Computed values

crystalline InAs (F-43m) containing 6.25 Pb_In impurities per hundred In sites (1.1×10²¹ cm⁻³), periodic impurity array (q = 0), undoped r2SCAN+rVV10 latt. params., w/o SOC | TASK on r2SCAN geometries (remark: not checked against measurements; its carriers are neither clearly free nor bound) | VBM energy of the doped crystal relative to the pristine VBM, after alignment at the host cores: -0.017 eV | Bloch spectral weight of the VB edge: 99 % | atom-projected weight of Pb at the valence band edge EV: 1.3 % | Ev(minority spin) − Ev(majority spin): 0.040 eV